bare amorphous HfO2 surface, reaction Ru(tmm)(CO)3 → Ru(tmm)(CO)2* + CO (Ru(tmm)(CO)3 = tricarbonyl(trimethylenemethane)ruthenium) at a full inhibitor layer of (dimethylamino)trimethylsilane (bound by SiMe3(NMe2) → SiC3H9* + C2H6N*; 0.8 per nm²), simulation cell cross-section 1.19 nm²; r2SCAN+rVV10 (remark: one patch of a glass that a learned potential made); reacting Ru-O distance at the transition state 2.74 Å; reacting Ru-C distance at the transition state 2.54 Å
amorphous WO3 with 4.1 OH per nm² (a model of tungsten's native oxide), HfCl4 adsorbed on a full inhibitor layer of butylphosphonic acid (bound by BuPO3H2 + OH* → PC4H10O3* + H2O; 1.4 per nm²), 1.46 nm² cell; rev-vdW-DF2//r2SCAN+rVV10 (remark: not checked against measurements; one patch of a glass that a learned potential made; the adsorbed precursor has a lower state, perhaps behind a barrier); molecular adsorption energy (negative if bound) -0.96 eV
pristine W(110), reaction MoO2(acac)2 → C10H13MoO6* + H* (by C-H scission; MoO2(acac)2 = bis(acetylacetonato)dioxomolybdenum) at a full inhibitor layer of aniline (bound by aniline → C6H6N* + ½ H2; 2.7 per nm²), less one molecule per cell,, 1.48 nm² supercell, gas pressure 10 Pa; transition-state theory on rev-vdW-DF2//r2SCAN+rVV10 (remark: not checked against measurements; assumes that the H is carried off; with estimated vibrations); log10 of the net rate per site in s⁻¹, ignoring competing reactions (150 °C) 2.2; log10 of the net rate per site in s⁻¹, ignoring competing reactions (250 °C) 3.9; log10 of the net rate per site in s⁻¹, ignoring competing reactions (350 °C) 4.1
amorphous SiO2 surface bearing 4.1 OH groups per nm², bis(1-dimethylamino-2-propoxo)copper adsorbed, simulation cell cross-section 1.45 nm²; transition-state theory on optB88-vdW//r2SCAN+rVV10 (remark: not checked against measurements; one patch of a glass that a learned potential made; the slab has a lower form); Arrhenius activation energy of molecular desorption (250 °C) 2.22 eV; log10 of the rate constant of molecular desorption in s⁻¹ (150 °C) -6.4; log10 of the rate constant of molecular desorption in s⁻¹ (250 °C) -1.4; log10 of the rate constant of molecular desorption in s⁻¹ (350 °C) 2.0; log10 of the rate constant of molecular desorption in s⁻¹ (450 °C) 4.5
H-terminated Si(110) (one H per top-layer Si atom), reaction Si-H* + GeCl4 → Si-Cl* + GeHCl3, 1.25 nm² supercell, gas pressure 10 Pa; transition-state theory on ωB97M-V//r2SCAN+rVV10 (remark: r2SCAN+rVV10 missed its lab check on sticking probabilities); log10 of the net rate per site in s⁻¹, ignoring competing reactions (150 °C) -19.8; log10 of the net rate per site in s⁻¹, ignoring competing reactions (250 °C) -15.9; log10 of the net rate per site in s⁻¹, ignoring competing reactions (350 °C) -13.3; log10 of the net rate per site in s⁻¹, ignoring competing reactions (450 °C) -11.4
bare Mo(110), reaction [C6H17N2Si]* + Mo(CO)6 → [C6H17N2Si]Mo(CO)5* + CO at a full inhibitor layer of bis(dimethylamino)dimethylsilane (bound by SiMe2(NMe2)2 → SiC6H17N2* + ½ H2; 2.0 per nm²), 1.54 nm² cell, gas at 10 Pa; transition-state theory on r2SCAN+rVV10 (remark: not checked against measurements; an unconfirmed saddle; other bonds change too; with estimated vibrations); log10 of the prefactor of the reaction from the adsorbed state in s⁻¹ (250 °C) 9.0; log10 of the rate constant of the reaction from the adsorbed state in s⁻¹ (250 °C) -9.5
bare C54-phase TiSi2(001), reaction C4H12NSi* + H2O → C4H13NSi + OH* at a full inhibitor layer of bis(dimethylamino)dimethylsilane (bound by SiMe2(NMe2)2 → SiC4H12N* + C2H6N*; 1.3 per nm²), simulation cell cross-section 1.57 nm²; optB88-vdW//r2SCAN+rVV10 (remark: r2SCAN+rVV10 missed its lab check on layers' densities and losses; the slab has a lower form); activation barrier (from the adsorbed state) 0.54 eV; transition-state energy (relative to the separated reactants) -0.17 eV; reaction energy (from the separated reactants to the adsorbed products) -1.31 eV; reaction energy (from the separated reactants to the separated products) 0.03 eV; desorption energy of the gaseous product 1.34 eV
pristine Cu(111), reaction Ru(EtCp)(dmpd) → Ru(dmpd)* + EtCp* (Ru(EtCp)(dmpd) = (2,4-dimethylpentadienyl)(ethylcyclopentadienyl)ruthenium) at a full inhibitor layer of aniline (bound by aniline → C6H6N* + ½ H2; 5.4 per nm²), 1.48 nm² supercell, gas pressure 10 Pa; transition-state theory on optB88-vdW//r2SCAN+rVV10 (remark: not checked against measurements; a surface atom is drawn up, over an unknown barrier; from a constrained structure, not a true saddle; the final products' energy is unknown; with estimated vibrations); log10 of the net rate per site in s⁻¹, ignoring competing reactions (150 °C) -29.0; log10 of the net rate per site in s⁻¹, ignoring competing reactions (250 °C) -23.7; log10 of the net rate per site in s⁻¹, ignoring competing reactions (350 °C) -20.1